formula  symmetry  method  result
Ag5AsSe4  P1, #1  HSE06 + SOC  intrinsic Seebeck coefficient at 900 K with DOS scattering -656 μV/K
NaCl-type PrBi  -  HSE06  intrinsic Seebeck coefficient at 300 K with DOS scattering 1 μV/K; intrinsic Seebeck coefficient at 600 K with DOS scattering 2 μV/K; intrinsic Seebeck coefficient at 900 K with DOS scattering 1 μV/K